Simulation summary

| formula | space group | system | functional | remark | result |
|---|---|---|---|---|---|
| In-Ga-Zn oxide (amorphous, 3:1:1 metal atomic ratio) | - | H atom (neighbours Zn at 1.78 Å (which has 3 O), In at 1.91 Å (4 O); nearest O at 2.67 and 2.74 Å) at an O vacancy holding one H (charge +1; as H on metal; the missing O was bonded to 1 In and 3 Zn; nearest metals In at 2.0 Å, Zn at 2.1 Å, Zn at 2.2 Å, Zn at 2.7 Å and Zn at 3.2 Å) | HSE06 on r2SCAN geometries | such values missed their lab check, which had only other elements; a learned potential made the glass | ²H quadrupole coupling constant C_Q 0.063 MHz; EFG asymmetry parameter η 0.11 |
| In-Ga-Zn oxide (amorphous, 5:1:3 metal atomic ratio) | - | O atom (bonded to 4 In; 3.95 Å from the defect) at interstitial H (charge -1; as a hydroxyl; nearest metals Zn at 2.6 Å, In at 2.6 Å, Zn at 3.0 Å, In at 3.0 Å and In at 3.2 Å) | LAK on r2SCAN geometries | such values missed their lab check; a learned potential made the glass; it may ionize in a larger cell; metals trap two of the electrons, and in HSE06 such forms are almost never as stable as charge +1; includes a lasting rearrangement of the glass | ¹⁷O C_Q 2.98 MHz |
| In-substituted polar orthorhombic HfO2 with In on 12.5% of cation sites and 3.12% of the O sites vacant to compensate it | - | stress-free, one quasi-random Hf28In4O62 cell, uniform polarization reversal through the tetragonal structure | r2SCAN+rVV10 | this method missed its lab check; the tetragonal structure is no minimum here, so the path may pass by others; real films switch at far lower fields | ideal coercive field from the steepest point of the switching energy profile, forward 14.5 MV/cm; ideal coercive field from the steepest point of the switching energy profile, backward 8.4 MV/cm |
| elementary step SiH2SiH2* → 2SiH2* on the Mo(111) surface | - | - | r2SCAN+rVV10//rev-vdW-DF2 | the same calculation in rev-vdW-DF2 missed its lab check; the barrier may be too low, as DFT didn't follow the whole path; the saddle is mainly another motion than the bond's breaking | activation barrier relative to the adsorbed reactant 0.75 eV |
| an adlayer of atomic Cl on Sc/Si-terminated ScSi(010) (axes c < a < b) | - | 1.16 nm² cell | optB88-vdW//rev-vdW-DF2 | not checked against measurements; the surface itself rearranges; the program warned about an electronic state | E_f per adsorbate at 8.6 nm⁻² (average, referenced to Cl2(g)) -2.88 eV; E_f per adsorbate at 10.3 nm⁻² (average, referenced to Cl2(g)) -2.65 eV |
| metal-insulator-metal stack (amorphous Al2O3, TiN(001) electrodes) | - | Al atom (bonded to 6 O at 1.87 to 2.19 Å; 3.9 Å into the amorphous Al2O3 from the electrode's outer plane) in a stack | PBEsol ΔSCF on r2SCAN geometries | atoms' shifts narrowly missed their lab check; one small model of the interface; the stack has a lower, rebuilt form; the oxide's binding energies are probably too high | binding energy of the aluminum 2p core level from the Fermi energy, calibrated using one experimental line 75.92 eV |
| Al solute at the Ru(0001)∥bcc-Ta(110) CSL interface | - | one solute atom per 0.76 nm², matched at 6:5 surface cells, rotated by 19.5°, Ta strained by 0.2% and -1.8% | DFT (r2SCAN) | not checked against measurements; an idealized interface, with no sites tried inside the Ta | energy change on moving the solute from a substitutional site in bulk Ru to the most stable segregation site -0.29 eV |
| single Pb adatom on a free-standing pristine 1T-SnS2 monolayer | - | where it lands | r2SCAN+rVV10 | - | Bader charge of Pb 0.99 e; d_min(Pb–S) 2.69 Å |
| WI2 | Cmce | - | optB88-vdW//rev-vdW-DF2 | not checked against measurements | E_form (from solid W and I₂ gas) -0.49 eV atom⁻¹ |
| Al on In's site with added H near the interface of amorphous HfO2 on amorphous In2O3 | - | 3.0 Å into the amorphous In2O3 from interface 1 | DFT (r2SCAN) | one site in one model; not checked against measurements | reaction energy for defect passivation using H2 molecules as source or sink of atoms, Fermi level at the middle of the amorphous In2O3 band gap (exothermic negative) -2.01 eV |
| H_i near the a-HfO2/a-InGaZn4O7 interface | - | 4.7 Å into the amorphous HfO2 from interface 1, bonded to 1 O at charge +1, bonded to 3 Hf at charge -1 | DFT (r2SCAN) | one site in one model; shallow levels aren't counted | lowest-formation-energy charge state across the whole amorphous InGaZn4O7 band gap 1 e |
| intermediate in the aqueous cleavage of the Si-C bond of Si(OH)3-CH2SiH3 (a cluster model of SiC or SiCO) by F⁻ with NH4⁺ | - | 3 further explicit waters, etchant at 1 mol/L, its parts already together, associative path; at this point: adduct | B3LYP-D4/C-PCM | - | Si–C distance to the leaving group 1.879 Å; new Si–F bond length 1.841 Å; entering group–reaction centre–leaving group bond angle 89 deg |